crystal, space group, system, method, remark, result
In3AlAs2Sb2, P1, "neutral Sb vacancy (next to 1 Al and 3 In), 32-atom cell", DFT-r2SCAN, -, total spin magnetic moment of the cell 1 μB; largest atomic spin magnetic moment 0.176 μB
Cs2US4, I4/mmm, "Ta substituting for U, 1 in 5", M05, doubtful, total spin magnetic moment of the cell 1 μB
tetragonal CrPd₁₄V, P4/mmm, "point defect Vac(Pd)⁰ (site 3 of 5), supercell size: 32 atoms", HSE12s, doubtful, total spin magnetic moment of the cell 6.352 μB
monoclinic CuFeI₄, C2, "point defect Ru(Fe), 1/6 substitution", DFT-HSE06, "doubtful: a missing or small moment may come from starting with too little spin, or none", total spin magnetic moment of the cell 4 μB
rhombohedral Bi₂CdO₆Pb, R3, "point defect N(O) (site 1 of 2), 1/24 substitution", DFT-HSE06, -, total spin magnetic moment of the cell 1 μB; largest atomic spin magnetic moment 0.722 μB
trigonal AlAsIn₂P₂, P3m1, "point defect Cd(In) (site 1 of 4), 1/16 substitution", TASK, "doubtful: the moment doesn't fit the electron count, so bands are partly filled on this k-mesh", total spin magnetic moment of the cell 0.555 μB; largest atomic spin magnetic moment 0.066 μB
α-PbO2-type SnO2, Pbcn, "Au substituting for Sn, 12.5% Au", PBEsol+SOC, -, total spin magnetic moment of the cell 0.988 μB; largest atomic spin magnetic moment 0.384 μB; largest absolute orbital contribution to an atom's magnetic moment 0.176 μB
rhombohedral Al₅GaInP₇, R3m, "point defect V(P)⁰ (site 5 of 7), supercell size: 42 atoms", r2SCAN+D3(BJ)-ATM, -, total spin magnetic moment of the cell 1 μB; largest atomic spin magnetic moment 0.091 μB
Cs3TeO3F3, R3, "N substituting for O, 1 in 9", DFT-r2SCAN, -, total spin magnetic moment of the cell 1 μB; largest atomic spin magnetic moment 0.717 μB
orthorhombic Cl₂F₂PdRb₂, Cmmm, "point defect S(Cl), 1/8 substitution", DFT-r2SCAN, -, total spin magnetic moment of the cell 1 μB; largest atomic spin magnetic moment 0.457 μB
trigonal Cd₂MgSeTe₂, P3m1, "point defect Sb(Te) (site 4 of 4), 1/12 substitution", DFT-r2SCAN, "doubtful: the moment doesn't fit the electron count, so bands are partly filled on this k-mesh", total spin magnetic moment of the cell 0.556 μB; largest atomic spin magnetic moment 0.139 μB
tetragonal BeN₂OSr₃, P4/mmm, "point defect Li(Be), 1/4 substitution", DFT-r2SCAN, "doubtful: the moment doesn't fit the electron count, so bands are partly filled on this k-mesh", total spin magnetic moment of the cell 0.556 μB; largest atomic spin magnetic moment 0.158 μB